DFT results

crystal, space group, case, theory, remark, calculated band gap E_g [eV]
(100)-oriented Sn2Pb2S3Te surface, #2, 20.7 Å thick film, HISS, "doubtful: the cells may differ in a second way, such as a distortion that only some of them made, so their differences needn't come from the stated change", 0.5